{"compound": "Rb2Al(IO3)6", "space_group": "R-3", "method": "r2SCAN", "states at Fermi level with spin-orbit coupling [per eV per atom]": 0.30}
{"compound": "Pd8Bi2As", "space_group": "C2/m", "method": "r2SCAN", "states at Fermi level with spin-orbit coupling [per eV per atom]": 0.48}